DFT results

bare NiAl (110) substrate, O atom (bonded to 2 Al and Ni of the surface; one of 2 alike) of reacted O2 (split into 2 × O (on Al and Ni)), coverage = 1.08/nm2 | RPBE ΔSCF on r2SCAN+rVV10 geometries (remark: its lab check passed, but had no case like this; other products may be lower) | Fermi-referenced O 1s XPS binding energy calibrated to a single measured peak 529.75 eV